DFT results

Q: What does LDA give for 1T-titanium(IV) selenide (uniaxially strained by +2.4% along [11̄00], zero transverse strain)?
A: The density of states within about 0.2 eV of the Fermi energy is 0.344 states/eV per atom, the Fermi-surface average of v_F is 4.118 10⁵ m/s, the strain energy is 3.914 meV per atom and the stress along the uniaxial loading direction (positive for tension) is 2.850 GPa.

Task: estimate the N12-SX result for cubic AgMgPtZn (F4̄3m).
Answer: density of states within about 0.2 eV of the Fermi energy 0.264 states/eV per atom and Fermi-surface average of v_F 12.49 10⁵ m/s

Q: What does optB88-vdW give for TiCu3S4 (P-43m)?
A: The V/N is 21 Å³ per atom.

Task: estimate the HSE06 result for rhombohedral diyttrium triselenide (Y₂Se₃) (R3̄c) (remark: without LO-TO splitting).
Answer: top zone-centre optical mode 202 cm-1